With r2SCAN+rVV10, we obtain for Fe_In in indium monophosphide a number of singly occupied orbitals in the 0 charge state of 5, a number of singly occupied orbitals in the -1 charge state of 4, a μ_Fe in the PAW sphere at defect charge state q = 0 of 3.58 μB and a μ_Fe in the PAW sphere at defect charge state q = -1 of 3.28 μB. Calculations on Si_S in hexagonal cadmium(II) sulfide with r2SCAN+rVV10 (remark: the spin is unsure) yield a number of singly occupied orbitals in the +4 charge state of 0.0, a number of singly occupied orbitals in the +2 charge state of 0.0, a number of singly occupied orbitals in the +1 charge state of 1, a number of singly occupied orbitals in the -1 charge state of 1, a μ_Si in the PAW sphere at defect charge state q = +1 of 0.18 μB and a μ_Si in the PAW sphere at defect charge state q = -1 of 0.19 μB. With r2SCAN, we obtain for Zr_B in cubic boron monoarsenide (space group F-43m, #216) a number of singly occupied orbitals in the +1 charge state of 0.0 and a number of singly occupied orbitals in the 0 charge state of 1. Calculations on Si_i in trigonal tellurium with r2SCAN+rVV10 (remark: a lower state may be missing; the spin is unsure) yield a number of singly occupied orbitals in the +2 charge state of 0.0, a number of singly occupied orbitals in the +1 charge state of 1, a number of singly occupied orbitals in the 0 charge state of 0.0 and a μ_Si in the PAW sphere at defect charge state q = +1 of 0.02 μB. Calculations on Nb_Zn in IGZO (space group R3m, #160) with r2SCAN (remark: the spin is unsure) yield a number of singly occupied orbitals in the +3 charge state of 0.0 and a number of singly occupied orbitals in the +2 charge state of 1. With r2SCAN, we obtain for Bi_Mg in magnesium monoxide (remark: the spin is unsure) a number of singly occupied orbitals in the +3 charge state of 0.0, a number of singly occupied orbitals in the +2 charge state of 1, a number of singly occupied orbitals in the +1 charge state of 0.0, a number of singly occupied orbitals in the 0 charge state of 1, a μ_Bi in the PAW sphere at defect charge state q = +2 of 0.16 μB and a μ_Bi in the PAW sphere at defect charge state q = 0 of 0.36 μB. With r2SCAN, we obtain for Si_i in rutile titanium(IV) oxide (remark: a lower state may be missing) a number of singly occupied orbitals in the +4 charge state of 0.0 and a number of singly occupied orbitals in the +3 charge state of 1. Calculations on Si_Sn in tetragonal tin(II) oxide with r2SCAN+rVV10 yield a number of singly occupied orbitals in the +1 charge state of 1 and a μ_Si in the PAW sphere at defect charge state q = +1 of 0.21 μB. Calculations on Fe_i in 4H-carborundum with r2SCAN (remark: a lower state may be missing) yield a number of singly occupied orbitals in the +2 charge state of 0.0, a number of singly occupied orbitals in the 0 charge state of 2, a number of singly occupied orbitals in the -1 charge state of 1, a number of singly occupied orbitals in the -2 charge state of 0.0, a μ_Fe in the PAW sphere at defect charge state q = 0 of 1.48 μB and a μ_Fe in the PAW sphere at defect charge state q = -1 of 0.82 μB. Calculations on Li on Ta's site in B-Ta2O5 (space group C2/c) with r2SCAN (remark: the spin is unsure) yield a number of singly occupied orbitals in the +2 charge state of 2, a number of singly occupied orbitals in the +1 charge state of 1, a number of singly occupied orbitals in the 0 charge state of 0.0, a number of singly occupied orbitals in the -1 charge state of 1, a number of singly occupied orbitals in the -2 charge state of 0.0 and a number of singly occupied orbitals in the -4 charge state of 0.0. With r2SCAN, we obtain for Br_C in diamond (carbon) (remark: the spin is unsure) a number of singly occupied orbitals in the +3 charge state of 0.0, a number of singly occupied orbitals in the +2 charge state of 1, a number of singly occupied orbitals in the +1 charge state of 0.0, a number of singly occupied orbitals in the 0 charge state of 1, a number of singly occupied orbitals in the -1 charge state of 2 and a μ_Br in the PAW sphere at defect charge state q = +2 of 0.14 μB. Calculations on Ge on W's site in 2H-WSe2 (space group P63/mmc) with r2SCAN+rVV10 (remark: a lower state may be missing; the spin is unsure) yield a number of singly occupied orbitals in the +1 charge state of 1 and a μ_Ge in the PAW sphere at defect charge state q = +1 of 0.00 μB. With r2SCAN, we obtain for Rh on Si's site in diamond cubic Si (space group Fd-3m) (remark: the spin is unsure) a number of singly occupied orbitals in the +1 charge state of 0.0, a number of singly occupied orbitals in the 0 charge state of 1, a number of singly occupied orbitals in the -1 charge state of 0.0 and a μ_Rh in the PAW sphere at defect charge state q = 0 of 0.21 μB. With r2SCAN, we obtain for Cu_i in lead zirconate titanate 50/50 (space group R3m, #160) (remark: the spin is unsure; a lower state may be missing) a number of singly occupied orbitals in the +3 charge state of 0.0, a number of singly occupied orbitals in the +2 charge state of 1, a number of singly occupied orbitals in the +1 charge state of 0.0, a number of singly occupied orbitals in the -1 charge state of 0.0 and a μ_Cu in the PAW sphere at defect charge state q = +2 of 0.55 μB. With r2SCAN, we obtain for Nb_Zr in ferroelectric orthorhombic zirconium oxide (remark: the spin is unsure) a number of singly occupied orbitals in the +1 charge state of 0.0, a number of singly occupied orbitals in the 0 charge state of 1, a number of singly occupied orbitals in the -1 charge state of 2, a μ_Nb in the PAW sphere at defect charge state q = 0 of 0.74 μB and a μ_Nb in the PAW sphere at defect charge state q = -1 of 1.37 μB. With r2SCAN, we obtain for Co_i in gallium monoarsenide (remark: a lower state may be missing) a number of singly occupied orbitals in the +1 charge state of 2 and a μ_Co in the PAW sphere at defect charge state q = +1 of 1.82 μB. Calculations on Ag_In in bixbyite indium sesquioxide (space group Ia-3, #206) (at the 24d position, 6 × O at ⟨d⟩ = 2.19 Å) with r2SCAN (remark: the spin is unsure) yield a number of singly occupied orbitals in the +2 charge state of 0.0, a number of singly occupied orbitals in the +1 charge state of 1, a number of singly occupied orbitals in the 0 charge state of 0.0, a number of singly occupied orbitals in the -1 charge state of 1, a μ_Ag in the PAW sphere at defect charge state q = +1 of 0.24 μB and a μ_Ag in the PAW sphere at defect charge state q = -1 of 0.46 μB. With r2SCAN, we obtain for P_O in YAG (yttrium aluminium garnet) a number of singly occupied orbitals in the +5 charge state of 0.0, a number of singly occupied orbitals in the +3 charge state of 0.0, a number of singly occupied orbitals in the +1 charge state of 0.0, a number of singly occupied orbitals in the 0 charge state of 1, a number of singly occupied orbitals in the -1 charge state of 0.0 and a μ_P in the PAW sphere at defect charge state q = 0 of 0.34 μB. With r2SCAN, we obtain for Ti_Sc in ScAl7N8 (space group Cm, #8) (chemically ordered alloy) (remark: the spin is unsure) a number of singly occupied orbitals in the +1 charge state of 0.0, a number of singly occupied orbitals in the 0 charge state of 1, a number of singly occupied orbitals in the -1 charge state of 2, a μ_Ti in the PAW sphere at defect charge state q = 0 of 0.82 μB and a μ_Ti in the PAW sphere at defect charge state q = -1 of 1.43 μB. With r2SCAN+rVV10, we obtain for F_S in 3R-molybdenum(IV) sulfide (3a site, CN = 3 (Mo), d_avg = 2.40 Å) (remark: the spin is unsure) a number of singly occupied orbitals in the +1 charge state of 0.0, a number of singly occupied orbitals in the 0 charge state of 1 and a μ_F in the PAW sphere at defect charge state q = 0 of 0.05 μB. With r2SCAN, we obtain for Mg_Hf in hafnium zirconate (space group P21, #4) (chemically ordered alloy) (remark: the spin is unsure) a number of singly occupied orbitals in the +2 charge state of 2, a number of singly occupied orbitals in the 0 charge state of 0.0, a number of singly occupied orbitals in the -2 charge state of 0.0 and a μ_Mg in the PAW sphere at defect charge state q = +2 of 0.00 μB. Calculations on Ir_Ge in GeSi3 (space group P-4m2, #115) (chemically ordered alloy) with r2SCAN (remark: the spin is unsure) yield a number of singly occupied orbitals in the +1 charge state of 0.0, a number of singly occupied orbitals in the 0 charge state of 1, a number of singly occupied orbitals in the -1 charge state of 0.0 and a μ_Ir in the PAW sphere at defect charge state q = 0 of 0.21 μB. With r2SCAN, we obtain for Ge_Nb in zeta-niobia a number of singly occupied orbitals in the +1 charge state of 0.0, a number of singly occupied orbitals in the 0 charge state of 1, a number of singly occupied orbitals in the -1 charge state of 0.0 and a μ_Ge in the PAW sphere at defect charge state q = 0 of -0.01 μB. Calculations on interstitial Mg in GaAl7N8 (space group Cm) (an ordered alloy) with r2SCAN (remark: the spin is unsure; a lower state may be missing) yield a number of singly occupied orbitals in the +2 charge state of 0.0, a number of singly occupied orbitals in the +1 charge state of 1 and a number of singly occupied orbitals in the 0 charge state of 0.0.